## cubic BaZrO3 in Pm-3m, Ba migration by the interstitial mechanism, charge: 2, path: the easiest
HSE06 on a learned potential's paths results
E<sub>mig</sub>: 0.85 eV

## Ca2Al(SO4)2ClF2·4H2O in I4/m, (101) surface, ending in half a plane of Cl over H, from the bulk band edges
r2SCAN results
electron affinity (EA): 1.48 eV

## Bi<sub>2</sub>Se<sub>5</sub>Sr<sub>2</sub>(0001) surface in P-3m1, Se-terminated, with Bi beneath
r2SCAN+rVV10 results
surface relaxation Δz of the outer Se atoms (relative to the slab center, outward positive): 0.00 angstrom

## Ba2GeP2 in P21/c, (001) surface, ending in Ge over Ba
r2SCAN+rVV10 results
surface relaxation Δz of the outer Ge atoms (relative to the slab center, outward positive): -0.40 angstrom